Simulation summary

formula & space group & theory & lowest q = 0 optical phonon frequency ν$_{opt}$ (minus sign if imaginary) [cm^-1] \\
\hline
Nb2AsP & Imm2 & GGA-PBE & 154.4 \\